DFT results

- PdNiGeSi, (100)-oriented slab, roughly 8 angstroms thick, using the ordered phase's crystallographic axes: optB88-vdW average DOS within approximately ±0.2 eV of the Fermi level 0.440 states/eV per atom
- hcp Au (P63/mmc), (0001) surface, 7.3 Å film: PBE (remark: doubtful) average DOS within approximately ±0.2 eV of the Fermi level 0.316 states/eV per atom
- bcc Ta, (111)-oriented surface, film thickness 4.7 Å: PBEsol average DOS within approximately ±0.2 eV of the Fermi level 0.976 states/eV per atom
- W2Mo3 (Fmmm, orthorhombic), (010)-oriented surface, film thickness 8.9 Å: LDA (remark: doubtful) average DOS within approximately ±0.2 eV of the Fermi level 0.889 states/eV per atom
- TiSSe (P3m1, trigonal), two-dimensional crystal, 1 monolayer: PBE+D3(BJ) average DOS within approximately ±0.2 eV of the Fermi level 0.264 states/eV per atom
- MnAu4 (I4/m, tetragonal), (110)-oriented surface, film thickness 13.6 Å: PBEsol average DOS within approximately ±0.2 eV of the Fermi level 0.390 states/eV per atom, spin polarization near the Fermi level -23.02 %, highest spin magnetic moment among all atomic sites 3.959 Bohr magnetons
- TiMoC (P3m1, trigonal), (11-20)-oriented surface, film thickness 7.5 Å: LDA average DOS within approximately ±0.2 eV of the Fermi level 0.799 states/eV per atom
- TaWS2Se2 (Cm, monoclinic), two-dimensional crystal, 2L: PBE+D3(BJ) average DOS within approximately ±0.2 eV of the Fermi level 0.523 states/eV per atom
- Zr2Ta3 (R-3m), (0001) surface, 4.9 Å film: PBE average DOS within approximately ±0.2 eV of the Fermi level 1.905 states/eV per atom
- Pt2Si3 (P63/mmc, hexagonal): PBE average DOS within approximately ±0.2 eV of the Fermi level 0.292 states/eV per atom
- hexagonal close-packed Pd, (10-10)-oriented surface, film thickness 14.1 Å: revPBE average DOS within approximately ±0.2 eV of the Fermi level 2.055 states/eV per atom
- Rh2Al9, (001)-oriented slab, approximately 9 Å thick, with Ni on the outermost Al sites: PBEsol (remark: doubtful) average DOS within approximately ±0.2 eV of the Fermi level 0.514 states/eV per atom
- CuTiGe (Cmcm, orthorhombic), (100)-oriented surface, film thickness 3.8 Å: PBE average DOS within approximately ±0.2 eV of the Fermi level 0.729 states/eV per atom
- W2Mo, (001)-oriented slab, approximately 14 Å thick, with Ta on the outermost W sites: LDA average DOS within approximately ±0.2 eV of the Fermi level 0.942 states/eV per atom
- RuIrSi2, (110) film, about 15 Å thick, with Ni for the outermost Ru: PBEsol average DOS within approximately ±0.2 eV of the Fermi level 0.519 states/eV per atom
- Hf3Ge2 (P4/mbm, tetragonal), (100)-oriented surface, film thickness 3.6 Å: MS2 average DOS within approximately ±0.2 eV of the Fermi level 1.357 states/eV per atom
- InGaP2 (R-3m, rhombohedral), (11-20)-oriented surface, film thickness 5.6 Å: LDA average DOS within approximately ±0.2 eV of the Fermi level 0.705 states/eV per atom
- TiTa (Cmmm), (010) surface, 4.6 Å film: PBE average DOS within approximately ±0.2 eV of the Fermi level 1.906 states/eV per atom
- PdAu4 (C2/m, monoclinic): LDA average DOS within approximately ±0.2 eV of the Fermi level 0.330 states/eV per atom
- FeNiS4 (P2/m, monoclinic), (110)-oriented surface, film thickness 10.8 Å: LDA (remark: doubtful) average DOS within approximately ±0.2 eV of the Fermi level 0.522 states/eV per atom
- Ru2CoAl3 (Cmmm, orthorhombic), (100)-oriented surface, film thickness 8.3 Å: PBE average DOS within approximately ±0.2 eV of the Fermi level 0.914 states/eV per atom
- W2MoGe2Si4 (Fmm2, orthorhombic), (100)-oriented surface, film thickness 9.2 Å: PBEsol average DOS within approximately ±0.2 eV of the Fermi level 0.562 states/eV per atom
- MnFeNi (P3m1, trigonal), (11-20)-oriented surface, film thickness 4.9 Å: r²SCAN (remark: doubtful) average DOS within approximately ±0.2 eV of the Fermi level 1.577 states/eV per atom
- Pd4Ni2Si3 (Amm2, orthorhombic), (010)-oriented surface, film thickness 10.6 Å: PBE average DOS within approximately ±0.2 eV of the Fermi level 0.304 states/eV per atom
- Co (Fd-3m): PBEsol average DOS within approximately ±0.2 eV of the Fermi level 1.211 states/eV per atom, spin polarization near the Fermi level -70.79 %, highest spin magnetic moment among all atomic sites 1.763 Bohr magnetons; vs experimental value: Co (phase not stated): ordered moment 1.71 μB (for Co, net of 3d and 4s parts, neutron diffraction)
- Y2BNBr2 (Cm, monoclinic), two-dimensional crystal, 1 monolayer: LDA average DOS within approximately ±0.2 eV of the Fermi level 0.342 states/eV per atom
- PtNiSi2 (Pmc21, orthorhombic), (010)-oriented surface, film thickness 11.7 Å: r²SCAN average DOS within approximately ±0.2 eV of the Fermi level 0.470 states/eV per atom
- RuNiSi4, (101)-oriented slab, film thickness ~13 Å, {111}-oriented with respect to the parent cubic axes: r²SCAN average DOS within approximately ±0.2 eV of the Fermi level 0.299 states/eV per atom
- FeCo2 (P-3m1, trigonal), (0001)-oriented surface, film thickness 6.1 Å: PBEsol average DOS within approximately ±0.2 eV of the Fermi level 1.174 states/eV per atom, spin polarization near the Fermi level -51.20 %, highest spin magnetic moment among all atomic sites 2.371 Bohr magnetons
- ZrCuSiAs (P4/nmm, tetragonal), (100)-oriented surface, film thickness 3.6 Å: PBEsol average DOS within approximately ±0.2 eV of the Fermi level 0.656 states/eV per atom
- TaInSe2 (P-6m2, hexagonal), (11-20)-oriented surface, film thickness 10.2 Å: PBEsol average DOS within approximately ±0.2 eV of the Fermi level 0.366 states/eV per atom
- rutile WO2 (P42/mnm, tetragonal), (001)-oriented surface, film thickness 4.0 Å: PBEsol average DOS within approximately ±0.2 eV of the Fermi level 0.282 states/eV per atom